First-principles data

When a two-dimensional crystal of SnPt2S2Te2Se2 is calculated with r²SCAN, the EA is 4.32 eV.
We ran GGA-PBEsol on the (11-20) face of GaAl2N3 (P-3m1) (d_slab = 5.8 Å) and found that its EA is 4.45 eV.
We ran PW91 on the (110) face of ordered Cd0.5Zn0.5Te (I-42d) (d_slab = 8.9 Å) and found that its EA is 3.62 eV.
When a sheet of As (Cmce) (1 layer) is calculated with LDA, the EA is 4.09 eV.
We ran HSE03 on a thin film exposing the (001) face of scandium nitride (ScN) (t ≈ 14 Å, outermost Sc atoms replaced with In) (remark: doubtful: the step to a band edge, which was taken from another method's bands, may not hold here) and found that its EA is 3.36 eV.
We ran r²SCAN on the (11-20) face of cesium oxide (Cs2O) (R-3m) (d_slab = 10.6 Å) and found that its EA is 1.22 eV. Experimentally, Cs2O (R-3m) has an electron affinity of 0.6 eV (approximate).
We ran GGA-PBE on the (010) face of Ba2Ge (Pnma) (d_slab = 10.9 Å) and found that its EA is 2.18 eV.
We ran MS2 on the (110) face of Sc3InAlN5 (I4mm) (d_slab = 4.5 Å) and found that its EA is 2.93 eV.